First-principles data

a free-standing α-Al₂O₃(0001) slab (corundum, R3̄c) with 7 cation layers (1 substitutional Ga on Al sites per 78 Å² cell, cation layer 2, no adsorbates, 2×2 in-plane supercell, hkl relative to a 4.8 Å × 4.8 Å × 13.0 Å cell) was studied in PBEsol on r2SCAN+rVV10 geometries (remark: the same calculation in r2SCAN+rVV10 missed its lab check), where its E_seg(Ga) vs. slab center, negative means segregation is favored equals 0.052 eV per Ga.

the gas-phase dissociation Mo(C2Me2)(CO)5 → Mo(C2Me2)(CO)4 + CO (C2Me2: 2-butyne) was studied in B2GP-PLYP-D3(BJ)//ωB97X-D3(BJ) (remark: not checked against measurements), where its bond dissociation energy D_0 equals 1.04 eV.

A Ga atom (bonded to 5 O; to 6 O without the defect; 2.29 Å from the defect) at an O vacancy with one H 2.6 Å away (charge -1; as H on metal; the missing O was bonded to 4 Ga; the metals nearest to the vacant site are Ga at 1.5 Å, Ga at 1.8 Å, Ga at 2.3 Å, Ga at 2.3 Å and Ga at 3.3 Å) in amorphous Ga₂O₃ was studied in LAK on r2SCAN geometries (remark: such values missed their lab check; a learned potential made the glass; metals trap two of the electrons), where its NQCC C_Q for Ga-71 equals -18.7 MHz.

Within HSE, Al incorporated on the Hf sublattice next to Ta incorporated on the Hf sublattice in monoclinic HfO₂ (P2₁/c, No. 14) (ground-state configuration in each charge state) (remark: not checked against measurements) is found to have a P_min (q = 0), lowest principal value of the elastic dipole tensor P_ij (P > 0 for expansion) of -19.1 eV, a median of the three elastic dipole tensor eigenvalues for the defect with charge 0 (positive when the crystal tends to expand) of -12.0 eV and a P_1 in the 0 charge state (elastic dipole principal values ordered P_1 ≥ P_2 ≥ P_3, positive for dilatation of the crystal) of -6.6 eV.